Simulation summary

[PET-OMat-S+D3(BJ) (machine-learned potential)] rhombohedral La2PbI2 (R-3m), +1% biaxial strain parallel to (001): average volume per atom = 39.8 Å³/atom
[MACE-MPA-0 (machine-learned potential)] tetragonal Ni2N (P42/mnm): average volume per atom = 9.4 Å³/atom
[r²SCAN] orthorhombic RuAgPtNiAl4 (Pmmm) (remark: doubtful: it includes the strain energy of another functional's geometry): formation energy = -0.63 eV/atom
[PET-MAD-S 1.6+D3(BJ) (machine-learned potential)] monoclinic As2SO2 (C2), under biaxial strain of +4.5% in the (001) plane, other dimensions fixed: E(ε) − E(0) = 17.93 meV/atom, average in-plane normal stress (+ tensile, − compressive) = 2.989 GPa